Simulation summary

ordered ZnTe0.25S0.75 in P-43m by WC (remark: doubtful: it includes the strain energy of another functional's geometry) -> ZnS–ZnTe mixing energy (F-43m endmembers as reference) 51.78 meV/atom
ordered ZnTe0.75S0.25 in P-43m by optB88-vdW -> ZnS–ZnTe mixing energy (F-43m endmembers as reference) 46.75 meV/atom